Computed values

According to r²SCAN on r²SCAN+rVV10 geometries, a Ti atom (in Br3Ti; bonded to 3 Br, and to Ru and 2 Al of the surface) of reacted TiBr4 (split into Br3Ti (on Al and Ru) and Br (on Ru)) on bare RuAl(110) (coverage 1.00 per nm²) (remark: other products may be lower) has an initial-state Bader charge of Ti (no core hole) of 1.50 e, a Bader charge on Ti in the core-hole state, including the charge of the hole of 1.15 e and a Bader electron gain ΔN of the adsorbate in response to core ionization (overestimates the transferred charge) of 1.20.
According to r2SCAN, a Ti atom (bonded to 5 N at 1.97 to 2.13 Å; in the electrode's outer plane) in a stack of amorphous HfO2 between TiN(001) electrodes (remark: one small model of the interface; the stack has a lower, rebuilt form) has a ground-state atoms-in-molecules (AIM) charge on Ti of 1.76 e.
According to r²SCAN+rVV10, one Ti atom on free-standing monolayer 1H-MoS2 with one Mo vacancy (where it lands) has a Bader charge of Ti of 1.69 e, a Hirshfeld spin moment of Ti of 0.00 μ_B, a spin moment of the whole cell (N↑ − N↓) of 0 μ_B, a d_min(Ti–S) of 2.41 Å and a d_min(Ti–Mo) of 3.19 Å.
According to r2SCAN, a Ti atom (bonded to 5 N at 1.96 to 2.16 Å and 1 O at 2.16 Å; bonded to the added O; 2.2 Å into the electrode from the electrode's outer plane) at O on N's site (4.3 Å into the electrode from the electrode's outer plane) in a stack of monoclinic ZrO2(010) slab contacted on both sides by TiN(001), with a surplus of 5.5 O atoms nm⁻² (remark: one small model of the interface) has a ground-state atoms-in-molecules (AIM) charge on Ti of 1.93 e.
At the r²SCAN+rVV10 level, one titanium atom on an unsupported 1H-MoSe2 monolayer with a pair of selenium vacancies stacked directly above one another in the two faces (where it lands) shows a Bader charge of Ti of 1.12 e, a Hirshfeld spin moment of Ti of 0.00 μ_B, a spin moment of the whole cell (N↑ − N↓) of 0 μ_B and a d_min(Ti–Mo) of 2.53 Å.
At the r2SCAN level, Ti migration by the vacancy mechanism in TaN [P-6m2] (on Ta's site, paired with a vacancy of Ta) shows a q_Bader(Ti) at the transition state of 1.53 e, a magnetic moment of Ti at the transition state of 0.49 μ_B, a relaxation volume ΔV_rel at the transition state of -3.1 Å³, a d_min(Ti-N) at the TS of 2.21 Å and a d_min(Ti-Ta) at the TS of 2.83 Å.
At the r²SCAN on r²SCAN+rVV10 geometries level, a surface Ti atom (bonded to 5 N, and to C of the adsorbate; level with the adsorbate-free surface's top heavy atom) beside the adsorbed product of the step Ru(dmbd)(CO)3 → Ru(dmbd)(CO)2* + CO* (dmbd = 2,3-dimethylbutadiene) on pristine TiN(100) (coverage 0.86 per nm²) (remark: the product may have lower forms) shows an initial-state Bader charge of Ti (no core hole) of 1.83 e and a Bader charge on Ti in the core-hole state, including the charge of the hole of 1.46 e.
At the r²SCAN on r²SCAN+rVV10 geometries level, a surface Ti atom (bonded to 7 Si, and to N of the adsorbate; 0.2 Å above the adsorbate-free surface's top heavy atom) beside intact adsorbed SiMe3(NMe2) on bare C54-TiSi2(001) (coverage 0.64 per nm²) (remark: the thin slab distorts; the surface is metastable, as it has a lower form; a bond of the surface opens) shows an initial-state Bader charge of Ti (no core hole) of 1.33 e and a Bader charge on Ti in the core-hole state, including the charge of the hole of 0.93 e.
At the r2SCAN level, a Ti_Re center in Re [P63/mmc] shows a Bader charge on Ti of 1.41 e, a Ti magnetic moment of 0.0 μ_B, a relaxation volume ΔV_rel of 1.6 Å³ and a d_min(Ti-Re) of 2.75 Å.
According to r2SCAN, Ti migration by the vacancy mechanism in Ta2N [P-31m] (on Ta's site, paired with a vacancy of Ta) has a Bader charge of Ti in the lowest-energy configuration of 1.34 e, a magnetic moment of Ti in the lowest-energy state of 0.0 μ_B, a ΔV_rel (ground state) of -5.7 Å³ and a shortest Ti–N interatomic distance in the most stable configuration of 2.12 Å.
At the r2SCAN level, a Ti_Al center in AlNi [Pm-3m] shows a Bader charge on Ti of 1.41 e, a Ti magnetic moment of 0.0 μ_B, a relaxation volume ΔV_rel of 3.5 Å³, a d_min(Ti-Ni) of 2.48 Å and a d_min(Ti-Al) of 2.88 Å.
According to r²SCAN on r²SCAN+rVV10 geometries, a Ti atom (in C9H21O6Ti; bonded to 3 O, and to 2 O of the surface) of the adsorbed product of the step O-Ti(OiPr)3* + O3 → O-Ti(OiPr)2(OCMe2-OOOH)* (earlier: Ti(OiPr)4 binds at O-H and loses OiPr as iPrOH) on hydroxylated anatase TiO2(001) surface (4.7 terminal OH/nm²) (coverage 0.78 per nm²) (remark: the real surface's full reconstruction is left out; the product may have lower forms) has an initial-state Bader charge of Ti (no core hole) of 2.27 e, a Bader charge on Ti in the core-hole state, including the charge of the hole of 2.06 e and a Bader electron gain ΔN of the adsorbate in response to core ionization (overestimates the transferred charge) of 0.36.
At the r2SCAN level, vacancy-assisted Ti migration in HfN [Fm-3m] (on Hf's site, paired with a vacancy of Hf) shows a Bader charge of Ti in the lowest-energy configuration of 1.66 e, a magnetic moment of Ti in the lowest-energy state of 0.0 μ_B, a ΔV_rel (ground state) of -6.2 Å³ and a shortest Ti–N interatomic distance in the most stable configuration of 2.19 Å.
According to r²SCAN+rVV10, single Ti atom on freestanding 1T-TiS2 monolayer with two S vacancies at nearest sites on opposite faces (where it lands) has a Bader charge of Ti of 1.32 e, a Hirshfeld spin moment of Ti of 0.97 μ_B, a spin moment of the whole cell (N↑ − N↓) of 4 μ_B, a d_min(Ti–S) of 2.32 Å and a closest Ti-Ti contact of 2.78 Å.
According to r²SCAN+rVV10, single Ti atom on freestanding monolayer 1H-WSe2 with one W and its six coordinating Se atoms removed (where it lands) has a Bader charge of Ti of 1.36 e, a Hirshfeld spin moment of Ti of 0.07 μ_B, a spin moment of the whole cell (N↑ − N↓) of 2 μ_B, a d_min(Ti–Se) of 2.50 Å and a d_min(Ti–W) of 2.93 Å.
According to r²SCAN on r²SCAN+rVV10 geometries, a Ti atom (bonded to 4 Cl, and to 2 O of the surface) of intact adsorbed TiCl4 on O-covered Mo(110) (0.50 ML, threefold sites, 2×1) (coverage 0.89 per nm²) (remark: partly dissociated, with a bond stretched by over 18%; at best metastable, as a reacted form is lower) has an initial-state Bader charge of Ti (no core hole) of 2.06 e, a Bader charge on Ti in the core-hole state, including the charge of the hole of 1.68 e and a Bader electron gain ΔN of the adsorbate in response to core ionization (overestimates the transferred charge) of 1.23.
According to r²SCAN+rVV10, single Ti atom on Se-deficient freestanding monolayer InSe, one Se atom removed from the top surface (where it lands from below) has a Bader charge of Ti of 1.31 e, a Hirshfeld spin moment of Ti of 1.22 μ_B, a spin moment of the whole cell (N↑ − N↓) of 2 μ_B, a d_min(Ti–Se) of 2.45 Å and a d_min(Ti–In) of 2.76 Å.
According to r2SCAN, a Ti atom (bonded to 5 N at 2.02 to 2.16 Å and 1 F at 2.23 Å; bonded to the added F; in the electrode's outer plane against the amorphous SiO2) at F on O's site (2.1 Å into the amorphous SiO2 from the electrode's outer plane) in a stack of a-HfO2/a-SiO2 MIM structure (TiN(001) electrodes, added O dose of 1.7 × 10¹⁴ atoms/cm²) (remark: one small model of the interface) has a ground-state atoms-in-molecules (AIM) charge on Ti of 1.94 e.
At the r2SCAN level, an extra Ti atom in amorphous W4N (relaxed from the largest voids, mean over sites) (remark: a learned potential made the glass) shows a Bader partial charge of titanium at the transition state of the lowest-activation-energy hop of 1.30 e, a Bader volume of Ti at the transition state of the easiest hop of 9.5 Å³, a magnetic moment of Ti at the saddle point of the lowest-barrier hop of 0.0 μ_B and a NN distance of Ti (saddle point, lowest-barrier hop) of 2.05 Å.
At the r²SCAN on r²SCAN+rVV10 geometries level, a Ti atom (bonded to 4 N, and to 2 Si of the surface) of intact adsorbed Ti(NMe2)4 on bare Si(100) slab with p(2×2) dimer buckling (coverage 0.85 per nm²) (remark: partly dissociated, with a bond stretched by over 18%; less sure, as electrons probably drifted into a level that the hole pulls down) shows a Bader charge on Ti in the core-hole state, including the charge of the hole of 1.55 e and a Bader electron gain ΔN of the adsorbate in response to core ionization (overestimates the transferred charge) of 0.77.
According to r2SCAN, a Ti atom (bonded to 5 N at 2.02 to 2.15 Å and 1 O at 2.49 Å; in the electrode's outer plane) in a stack of TiN(001)/amorphous SiO2/TiN(001) with an excess of 1.7 O atoms nm⁻² (remark: one small model of the interface) has a ground-state atoms-in-molecules (AIM) charge on Ti of 1.91 e.
According to r²SCAN on r²SCAN+rVV10 geometries, a Ti atom (bonded to 4 Cl, and to 2 O of the surface) of intact adsorbed TiCl4 on bare amorphous InGaZnO4 (coverage 0.86 per nm²) (remark: one small patch, and a learned potential made the glass) has an initial-state Bader charge of Ti (no core hole) of 2.15 e.
According to r2SCAN, titanium on the iridium sublattice at the γus configuration for (111) slip by 1/6[11-2] in Ir [Fm-3m] has a titanium Bader net charge at the nearest site to the fault plane of 1.62 e, a shortest interatomic distance from Ti at the site adjacent to the fault plane (closest site) of 2.656 Å, a net atomic charge of Ti from Bader analysis, far from the fault of 1.61 e, a distance between Ti and its closest neighboring atom, far from the fault of 2.698 Å and a V_rel (far from the fault) of 0.4 Å³.
According to r2SCAN, a Ti atom (bonded to 3 N at 2.02 to 2.10 Å and 2 O at 2.12 to 2.27 Å; in the electrode's outer plane that the polarization points away from) in a stack of TiN(111)/o-Hf0.5Zr0.5O2/TiN(111) capacitor (remark: one small model of the interface; the stack's own moments are left out) has a ground-state atoms-in-molecules (AIM) charge on Ti of 1.51 e.